AMSET without the carriers' screening of phonons (r2SCAN's bands fitted to HSE06's, with spin-orbit coupling) run on SnGeSe2 [P21/c], temperature: 600, bands: hse06, carriers: electrons, doping: 19 finished: AMSET-predicted Seebeck coefficient α at 600 K for 10¹⁹ cm⁻³ electron doping = -388 μV K⁻¹, maximum n-type power factor at 600 K (AMSET) = 40.3 μW/(cm K²), AMSET power factor at 600 K and optimal electron doping along the most favourable axis = 81.1 μW/(cm K²), best-to-worst-axis S²σ ratio at 600 K from AMSET, at the electron concentration that maximizes the best-axis S²σ = 5.2, maximum n-type thermoelectric figure of merit at 600 K for an assumed κ_L = 1.22
AMSET without the carriers' screening of phonons (r2SCAN's bands fitted to HSE06's, with spin-orbit coupling) run on AgMgAuSiTe4 [I-4, No. 82], temperature: 600, bands: hse06, carriers: electrons, doping: 19 finished: AMSET-predicted Seebeck coefficient α at 600 K for 10¹⁹ cm⁻³ electron doping = -185 μV K⁻¹, maximum n-type power factor at 600 K (AMSET) = 5.9 μW/(cm K²), AMSET power factor at 600 K and optimal electron doping along the most favourable axis = 7.1 μW/(cm K²), best-to-worst-axis S²σ ratio at 600 K from AMSET, at the electron concentration that maximizes the best-axis S²σ = 2.1, maximum n-type thermoelectric figure of merit at 600 K for an assumed κ_L = 0.27
AMSET without the carriers' screening of phonons (r2SCAN's bands fitted to HSE06's, with spin-orbit coupling) run on Hg11ZnS12 [P1], temperature: 600, bands: hse06, carriers: electrons, doping: 19 finished: AMSET-predicted Seebeck coefficient α at 600 K for 10¹⁹ cm⁻³ electron doping = -382 μV K⁻¹, maximum n-type power factor at 600 K (AMSET) = 5.2 μW/(cm K²), AMSET power factor at 600 K and optimal electron doping along the most favourable axis = 7.1 μW/(cm K²), best-to-worst-axis S²σ ratio at 600 K from AMSET, at the electron concentration that maximizes the best-axis S²σ = 3.3, maximum n-type thermoelectric figure of merit at 600 K for an assumed κ_L = 0.26
AMSET without the carriers' screening of phonons (r2SCAN's bands fitted to HSE06's, with spin-orbit coupling) run on Sr3PtAs2 [R-3c, No. 167], temperature: 600, bands: hse06, carriers: electrons, doping: 19 finished: AMSET-predicted Seebeck coefficient α at 600 K for 10¹⁹ cm⁻³ electron doping = -480 μV K⁻¹, maximum n-type power factor at 600 K (AMSET) = 5.3 μW/(cm K²), AMSET power factor at 600 K and optimal electron doping along the most favourable axis = 5.5 μW/(cm K²), best-to-worst-axis S²σ ratio at 600 K from AMSET, at the electron concentration that maximizes the best-axis S²σ = 1.1, maximum n-type thermoelectric figure of merit at 600 K for an assumed κ_L = 0.27
AMSET without the carriers' screening of phonons (r2SCAN's bands fitted to HSE06's, with spin-orbit coupling) run on BaCdZnSb2 [Pnma, No. 62], temperature: 600, bands: hse06, carriers: electrons, doping: 19 finished: AMSET-predicted Seebeck coefficient α at 600 K for 10¹⁹ cm⁻³ electron doping = -327 μV K⁻¹
AMSET without the carriers' screening of phonons (r2SCAN's bands fitted to HSE06's, with spin-orbit coupling) run on Bi2OSe2 [P4/nmm, No. 129], temperature: 600, bands: hse06, carriers: electrons, doping: 19 finished: AMSET-predicted Seebeck coefficient α at 600 K for 10¹⁹ cm⁻³ electron doping = -306 μV K⁻¹, maximum n-type power factor at 600 K (AMSET) = 19.2 μW/(cm K²), AMSET power factor at 600 K and optimal electron doping along the most favourable axis = 28.7 μW/(cm K²), best-to-worst-axis S²σ ratio at 600 K from AMSET, at the electron concentration that maximizes the best-axis S²σ = 289.1, maximum n-type thermoelectric figure of merit at 600 K for an assumed κ_L = 0.81
AMSET without the carriers' screening of phonons (r2SCAN's bands fitted to HSE06's, with spin-orbit coupling) run on LiBa6ScTe4S6 [P-3, No. 147], temperature: 600, bands: hse06, carriers: electrons, doping: 19 finished: AMSET-predicted Seebeck coefficient α at 600 K for 10¹⁹ cm⁻³ electron doping = -429 μV K⁻¹, maximum n-type power factor at 600 K (AMSET) = 34.3 μW/(cm K²), AMSET power factor at 600 K and optimal electron doping along the most favourable axis = 103.0 μW/(cm K²), best-to-worst-axis S²σ ratio at 600 K from AMSET, at the electron concentration that maximizes the best-axis S²σ = 1000, maximum n-type thermoelectric figure of merit at 600 K for an assumed κ_L = 1.28
AMSET without the carriers' screening of phonons (r2SCAN's bands fitted to HSE06's, with spin-orbit coupling) run on HgSe3 [C2, No. 5], temperature: 600, bands: hse06, carriers: electrons, doping: 19 finished: AMSET-predicted Seebeck coefficient α at 600 K for 10¹⁹ cm⁻³ electron doping = -459 μV K⁻¹, maximum n-type power factor at 600 K (AMSET) = 12.9 μW/(cm K²), AMSET power factor at 600 K and optimal electron doping along the most favourable axis = 23.4 μW/(cm K²), best-to-worst-axis S²σ ratio at 600 K from AMSET, at the electron concentration that maximizes the best-axis S²σ = 3.4, maximum n-type thermoelectric figure of merit at 600 K for an assumed κ_L = 0.46